First-principles data

Compound  Space group  System  Functional  Remark  ΔE_sub [eV]
B-type gadolinia  -  substitutional Sc impurity at the Gd site (site 1 of 3), substitution level 1/12  HSE06  -  0.13
KYRuH₆  No. 216  substitutional Ba impurity at the K site, substitution level 1/8  HSE06  doubtful: it includes the strain energy of another functional's geometry  0.08
YNiSi  No. 109  substitutional Co impurity at the Ni site, substitution level 1/10  PBEsol  -  0.46
Tl₅Te₃  No. 140  substitutional Se impurity at the Te site (10-fold site), substitution level 1/12  PBEsol  -  0.00
Cu₃NbS₃Se  No. 160  substitutional Mg impurity at the Cu site, substitution level 1/12  PET-OMat-S (machine-learned potential)  -  -0.86
Mg3HgTe4  P-43m  P substituting for Te, 1 in 16  LDA  doubtful: it includes the strain energy of another functional's geometry  1.73
SrRh₆GeAs₃  No. 187  substitutional Sb impurity at the As site, substitution level 1/9  optB88-vdW  doubtful: it includes the strain energy of another functional's geometry  0.41
TiPdGe  P31m  Ru substituting for Pd, 1 in 9  SCAN+rVV10  doubtful: it includes the strain energy of another functional's geometry  0.29
K₃AuSn₄  No. 59  substitutional Sb impurity at the Sn site (site 2 of 2), substitution level 1/16  r2SCAN  -  0.03
clinopyroxene magnesium metagermanate  No. 15  substitutional Ca impurity at the Mg site (site 2 of 2), substitution level 1/8  r2SCAN+rVV10  doubtful: it includes the strain energy of another functional's geometry  -0.45
V7Pt  Im-3m  Pd substituting for Pt, 1 in 4  PBEsol  -  1.26
MgAl₂Se₄  No. 111  substitutional As impurity at the Se site, substitution level 1/16  PBEsol  -  2.04